Calculated properties

DD-RSH-CAM predicts that NaGaTe₂ [I4̄2d] has a calculated widest DOS gap near the Fermi level E_F of 2.590 eV and a calculated gap between the highest occupied and lowest unoccupied levels of 2.590 eV. HSE06 gives S on the O site (S_O) (2-fold site) in BaVO₃Cl [Pnma] (1 out of 24) a substitution energy of 3.01 eV. GAM predicts that a neutral Sb-site vacancy (V_Sb) (site 1 of 3) in Ca₂MgPd₃Sb₄ [P4̄m2] (simulation box of 30 atoms) has a density of states within about 0.4 eV of the Fermi energy of 0.399 states/eV per atom. LDA gives Se on the S site (Se_S) (3-fold site) in a sheet of Sc₂S₃ (1 out of 21) an electron affinity (EA) of 5.22 eV.